Simulation summary

With r²SCAN+rVV10, we obtain for the band of the O-H stretch of hydrogen-bonded OH bonded to Si (one mode per cell) at the reacting site after the step O-H* + (O)2Hf(NEtMe)2* → (O)3Hf(NEtMe)* + HNEtMe (earlier: Hf(NEtMe)4 binds at O-H and loses NEtMe as HNEtMe, then the grafted group loses NEtMe as HNEtMe to another O-H) on amorphous SiO2 with 4.1 OH per nm² (1.5 nm² cell) (remark: one small patch, and a learned potential made the glass; the product may have lower forms) a bond length averaged over the stretching bonds of 0.973 Å, a Cartesian IFC between the bonded atoms in the bond direction of 44.8 eV/Å² and a H···O H-bond distance of 1.94 Å. With RPBE//rev-vdW-DF2, we obtain for the reaction Zr(N(CH3)2)3Cp(g) + 2 SiH4(g) → ZrSi2(s) + 3 CH3NCH2(g) + 5/2 C2H4(g) + 3 H2(g) (remark: this method missed its lab check, putting depositions too far uphill) an electronic energy of reaction of 2.71 eV, a ΔG at 200 °C with each gas at 1 bar of -1.32 eV, a ΔG at 300 °C with each gas at 1 bar of -2.09 eV and a ΔG at 400 °C with each gas at 1 bar of -2.88 eV. With HSE06 on r²SCAN+rVV10 geometries, we obtain for P42/nmc-phase HfO2 whose cation sites are 6.25% La and whose O sites are 1.56% vacant, the vacancies compensating the dopant (epitaxially strained to the (001) plane of the polar phase at -2% biaxial strain, in its own lowest-energy orientation, single Hf30La2O63 SQS) (remark: not checked against measurements; the tetragonal cell is distorted, and is tetragonal only on average) an offset of the highest occupied level from that of the polar Pca2_1 film, aligned at the anions of 0.00 eV and a lowest unoccupied level relative to that of the polar Pca21 film, aligned at the anions of 0.76 eV. Calculations on the reaction Zn-O + NH3 → Zn-NH2 + H-O of one molecule with one Zn-O bond in amorphous phase of InGaZnO4 (at one 1.97 Å bond picked for a low transition state, with the attacked Zn bonded to 5 O, and the leaving O to 2 Zn, 1 Ga and 1 In at angles of 91°, 104° and 148° to the bond) with r²SCAN+rVV10 (remark: barely checked against measurements; a learned potential made the glass; other bonds change too; probably about 0.2 eV too low, to judge by coupled cluster on molecules; the search is unsure in glasses with a metal; includes the molecule's move from another atom, where it may react more easily; the attacked bond doesn't fully break; a higher saddle may lie on the way) yield a ΔE‡ relative to the molecule's lowest minimum beside the bond of 0.65 eV. With r²SCAN+rVV10, we obtain for HfO2 (polar orthorhombic, No. 29) doped with Y and P on 3.12% and 3.12% of the cation sites respectively (fully relaxed Hf30YPO64 supercell, one special quasi-random structure) (remark: not checked against measurements) an a-axis lattice constant of 5.245 Å, a b-axis length of 5.026 Å and a c-axis lattice constant of 5.065 Å. Calculations on the gas-phase dissociative electron attachment e⁻ + Hf(NHtBu)(OMe)3 → Hf(OMe)3⁻ + NHtBu with r²SCAN-D4//ωB97X-D3(BJ) (remark: not checked against measurements) yield a thermochemical threshold at 0 K of 3.84 eV. Calculations on the bond-breaking step (CH3)3CNH2* → CH3C(CH2)(CH3)NH2* + hydrogen adatom on rhodium (111) with a preadsorbed CO density of 7.9 nm⁻² (lateral cell area: 1.01 nm²) with rev-vdW-DF2 (remark: this method missed its lab check on clean surfaces' barriers) yield a transition-state energy relative to the adsorbed reactant of 0.68 eV and a transition-state destabilisation relative to the clean surface, both energies referenced to the gas (positive = less stable) of -0.26 eV. Calculations on one CH4 molecule in amorphous phase of GeSe2 (energetically preferred site in one glass model, centered 3.61 Å from the nearest atom of the unperturbed network, closest approach H–Se at 3.09 Å) with rev-vdW-DF2 on r²SCAN+rVV10 geometries (remark: not checked against measurements; a learned potential made the glass) yield a solution energy (relative to the free gas, negative if bound) of -0.30 eV.